Ga8Ba3 (space group Immm) was studied in r2SCAN meta-GGA, where its heat of formation equals -0.53 eV/atom.

Within r2SCAN meta-GGA, Ta6Nb3Au (space group P21/m) is found to have a heat of formation of -0.04 eV/atom.

Within r2SCAN+U, SnCrLaO6 (space group P-31c) is found to have a heat of formation of -2.34 eV/atom.

Within r2SCAN meta-GGA, IrNiW2 (space group Pmmm) is found to have a heat of formation of -0.09 eV/atom.

Sn2AgRh2 (space group P4/mbm) was studied in r2SCAN meta-GGA, where its heat of formation equals -0.32 eV/atom.

Within r2SCAN meta-GGA, InFeY2 (space group P4/mmm) is found to have a heat of formation of -0.22 eV/atom.

Within r2SCAN meta-GGA, InAg3F6 (space group P21/c) is found to have a heat of formation of -1.83 eV/atom.

Within r2SCAN meta-GGA, Ba4InNb3O12 (space group Im-3m) is found to have a heat of formation of -2.99 eV/atom.

Within r2SCAN meta-GGA, InAu6Pt (space group Amm2) is found to have a heat of formation of -0.09 eV/atom.

Within r2SCAN+rVV10, HgTlPF6 (space group Cm) is found to have a heat of formation of -2.37 eV/atom.

Within r2SCAN meta-GGA, Sr(NO2)2·H2O (space group P21) is found to have a heat of formation of -1.12 eV/atom.

WS8Cl6 (space group P-1) was studied in r2SCAN+rVV10, where its heat of formation equals -0.53 eV/atom.

Mo2PaO8 (space group Cm) was studied in r2SCAN meta-GGA, where its heat of formation equals -2.57 eV/atom.

Within r2SCAN meta-GGA, Ga16Sr8S31 (space group P1) is found to have a heat of formation of -1.35 eV/atom.

GaBaH4I (space group C2/m) was studied in r2SCAN meta-GGA, where its heat of formation equals -0.62 eV/atom.

Within r2SCAN+rVV10, C13H13ClO5 (space group C2) is found to have a heat of formation of -0.36 eV/atom.

AlZnAg2 (space group Pmm2) was studied in r2SCAN meta-GGA, where its heat of formation equals -0.02 eV/atom.

Within r2SCAN meta-GGA, Zn2PtGe (space group P63/mmc) is found to have a heat of formation of -0.27 eV/atom.

U2Ta6O19 (space group Cmcm) was studied in r2SCAN+U, where its heat of formation equals -3.31 eV/atom.

Within r2SCAN meta-GGA, Al2Au2Ce (space group P4/nmm) is found to have a heat of formation of -0.79 eV/atom.

C17H16N2S3 (space group P-1) was studied in r2SCAN+rVV10, where its heat of formation equals 0.01 eV/atom.

Ir4WV3 (space group Cmmm) was studied in r2SCAN meta-GGA, where its heat of formation equals -0.49 eV/atom.

Within r2SCAN+U+rVV10, Sn2NiF6 (space group P-3) is found to have a heat of formation of -2.29 eV/atom.

InNi6Nb (space group P4/mmm) was studied in r2SCAN meta-GGA, where its heat of formation equals -0.20 eV/atom.

C8H6BCl2N (space group P-1) was studied in r2SCAN+rVV10, where its heat of formation equals -0.08 eV/atom.

inverse trirutile WCr2O6 was studied in r2SCAN+U, where its heat of formation equals -2.32 eV/atom.

Within r2SCAN+rVV10, Na2CeUTe4 (space group P2/m) is found to have a heat of formation of -1.36 eV/atom.

Within r2SCAN+rVV10, C16H26NiO2S4 (space group P-1) is found to have a heat of formation of -0.20 eV/atom.

Fe2Sr2As2N (space group C2/m) was studied in r2SCAN meta-GGA, where its heat of formation equals -0.89 eV/atom.

Within r2SCAN+rVV10, RaPoI (space group Immm) is found to have a heat of formation of -1.59 eV/atom.

Within r2SCAN meta-GGA, Ga2CaBa2O6 (space group I4/mmm) is found to have a heat of formation of -2.62 eV/atom.

ZnMgLa3 (space group Cmcm) was studied in r2SCAN meta-GGA, where its heat of formation equals -0.15 eV/atom.